First-principles data

Q: What does r2SCAN meta-GGA give for vacancy-assisted Mo migration in hexagonal NbSi2 [P6222] (on the Nb sublattice, in a pair with one Nb vacancy)?
A: The Bader charge on Mo at the saddle point is 0.24 e, the local magnetic moment on Mo in the transition state is 0 μ_B, the defect relaxation volume in the saddle-point configuration is -0.3 Å³, the d_min(Mo-Si) at the TS is 2.52 Å and the d_min(Mo-Nb) at the TS is 3.24 Å.